Relaxed structures from a DFT study of an S vacancy near the interface of amorphous HfO2 on monolayer MoS2

They can include metastable forms and reference structures, such as a clean host or a free molecule. Learned potentials proposed many of the starting structures, and made any amorphous part.

A reaction's end (H10Hf46Mo16O96S31), relaxed in HSE06+D3(BJ):
199
Lattice="12.6898 0 0 0 10.9897 0 0 0 19.6023" pbc="T T T"
S 7.646 1.25 1.52
S 6.046 4.001 1.519
S 9.262 3.996 1.517
S 12.462 3.968 1.546
S 10.927 6.727 1.529
S 7.645 6.756 1.505
S 12.459 9.52 1.546
S 1.315 1.255 1.595
S 4.462 1.253 1.562
S 10.849 1.258 1.567
S 2.858 3.969 1.575
S 4.371 6.747 1.581
S 2.893 9.527 1.571
S 6.047 9.497 1.559
S 9.259 9.513 1.554
H 1.357 7.608 1.828
H 1.307 5.866 2.022
Mo 7.652 3.095 3.041
Mo 6.053 5.838 3.048
Mo 9.253 5.841 3.029
Mo 10.872 8.575 3.045
Mo 2.903 0.347 3.131
Mo 6.066 0.344 3.082
Mo 12.412 0.334 3.117
Mo 9.233 0.355 3.074
Mo 4.482 3.089 3.089
Mo 10.839 3.102 3.082
Mo 2.826 5.768 3.107
Mo 12.492 5.766 3.082
Mo 4.461 8.588 3.096
Mo 7.648 8.573 3.056
Mo 1.326 8.658 3.134
Mo 1.308 3.076 3.15
S 4.507 1.27 4.643
S 7.646 1.28 4.603
S 10.794 1.273 4.624
S 6.087 4.022 4.59
S 9.227 4.032 4.582
S 4.47 6.725 4.608
S 7.659 6.742 4.572
S 10.841 6.73 4.567
S 1.311 6.759 4.616
S 6.08 9.489 4.618
S 9.252 9.467 4.56
S 12.381 9.49 4.635
S 1.294 1.231 4.667
S 2.929 4.009 4.668
S 12.393 4.028 4.651
S 2.937 9.509 4.677
H 9.044 10.123 6.664
H 11.264 7.464 6.941
H 9.001 3.432 7.13
O 2.468 2.069 7.216
O 12.046 2.597 7.328
O 12.13 7.551 7.348
O 11.89 10.697 7.261
O 9.145 10.802 7.335
H 6.282 5.474 7.441
Hf 10.71 1.219 7.533
O 1.579 4.799 7.607
O 6.709 6.337 7.552
O 3.613 6.66 7.643
O 5.31 3.925 7.796
O 4.288 9.841 7.822
O 8.932 2.846 7.897
O 1.887 9.819 7.954
Hf 3.075 0.556 8.312
O 5.152 1.131 8.253
Hf 1.023 2.892 8.329
Hf 3.578 4.771 8.286
O 10.995 5.042 8.331
Hf 12.642 9.322 8.399
O 7.543 9.02 8.483
Hf 0.083 5.86 8.558
Hf 3.231 8.269 8.627
Hf 6.571 2.632 8.655
Hf 5.96 10.26 8.84
O 1.269 7.56 9.052
O 7.482 0.71 9.238
O 1.042 1.157 9.295
Hf 7.187 7.091 9.258
O 10.447 0.748 9.43
O 9.088 6.464 9.431
O 10.692 8.877 9.399
Hf 9.088 10.091 9.397
O 2.946 3.249 9.582
O 7.474 4.416 9.56
Hf 9.601 4.44 9.6
O 5.279 8.122 9.568
O 0.541 4.293 9.875
O 3.703 5.574 10.174
O 3.155 0.21 10.316
O 12.192 6.582 10.442
O 0.43 9.748 10.35
O 5.941 2.574 10.521
O 11.095 3.228 10.579
O 3.042 8.322 10.747
O 8.443 8.575 10.848
O 5.779 10.608 10.772
Hf 10.209 7.385 10.93
O 8.544 2.675 11.02
O 6.476 6.253 11.075
Hf 1.163 0.559 11.185
Hf 0.865 7.983 11.171
Hf 10.296 1.6 11.313
Hf 4.604 7.016 11.291
O 8.865 10.964 11.304
Hf 7.095 1.098 11.422
O 10.257 5.378 11.368
Hf 2.954 4.022 11.459
Hf 6.842 4.192 11.555
Hf 12.196 4.707 11.623
Hf 4.032 10.237 11.856
O 1.51 5.442 11.96
O 1.796 2.333 12.095
O 11.637 8.297 12.115
O 12.042 0.804 12.185
O 4.89 4.274 12.295
O 5.21 8.639 12.482
O 2.069 10.28 12.481
Hf 8.273 9.342 12.758
O 4.553 0.673 13.037
O 6.868 2.466 13.038
O 8.19 4.722 13.034
O 9.284 7.441 12.986
O 1.519 7.918 13.021
O 3.769 6.576 13.142
O 7.135 10.915 13.172
O 9.817 1.736 13.293
O 12.322 3.626 13.361
O 9.966 9.876 13.512
O 2.79 4.065 13.682
O 12.205 6.197 13.651
Hf 1.791 6.11 13.979
Hf 11.066 7.99 14.046
Hf 11.195 0.402 14.123
Hf 1.331 2.639 14.137
O 6.033 6.005 14.2
Hf 8.551 3.065 14.277
Hf 5.035 7.794 14.328
Hf 5.911 0.942 14.437
Hf 4.646 4.524 14.445
Hf 8.069 6.334 14.395
O 7.194 8.362 14.384
Hf 1.612 9.49 14.374
O 12.267 9.634 14.522
O 1.711 0.577 14.662
O 3.565 9.14 14.83
O 4.802 2.553 15.134
O 10.016 6.228 15.128
Hf 11.583 4.829 15.166
O 12.458 1.802 15.336
O 0.949 4.603 15.319
O 10.204 3.322 15.444
O 1.359 7.575 15.366
O 7.537 1.841 15.531
O 7.833 4.583 15.51
O 3.438 5.872 15.477
O 5.718 10.351 15.65
O 10.203 0.582 15.797
O 9.975 8.755 15.864
O 2.272 2.634 16.102
O 12.003 6.569 16.432
O 5.251 7.86 16.358
O 7.861 6.992 16.472
O 5.297 4.56 16.595
Hf 7.074 8.955 16.577
O 1.654 9.716 16.631
Hf 1.293 0.761 16.705
Hf 3.899 9.553 16.837
Hf 11.241 2.128 17.022
Hf 4.242 2.499 17.091
O 11.848 4.116 17.149
Hf 10.193 7.163 17.105
O 8.093 10.575 17.146
Hf 0.837 7.765 17.235
O 3.349 0.573 17.288
Hf 1.233 4.026 17.287
Hf 7.215 5.122 17.323
Hf 10.277 10.232 17.33
O 12.085 0.171 17.4
Hf 3.81 6.028 17.448
Hf 7.758 1.601 17.498
O 3.069 7.955 17.791
O 5.811 1.612 17.91
O 1.636 5.965 17.871
O 11.635 8.505 17.924
O 0.562 2.253 18
O 3.258 4.04 18.041
O 7.825 3.483 18.133
O 5.652 9.524 18.127
O 9.755 1.325 18.173
O 9.185 5.701 18.214
O 8.996 8.568 18.24
O 5.678 6.131 18.514
H 5.827 10.409 18.469
H 9.557 4.914 18.618
H 5.845 6.896 19.068
H 8.904 8.486 19.191
